Computed values

With PBEsol on HSE06 geometries, we obtain for the H$_\text{i}$–Si$_\text{Ga}$ pair in GaAs (charge +1, spin 1/2, about C3v symmetry, nucleus: As with 1 H at 1.86 Å and 3 Ga at 2.43 Å, with the most spin) (remark: this charge is never the stable one; the isotropic part lacks core polarization; in a test radical the isotropic part was over 25% off the all-electron value) an isotropic ⁷⁵As hyperfine coupling a of 110 MHz and an axial ⁷⁵As hyperfine coupling b (A∥ = a + 2b) of 163 MHz.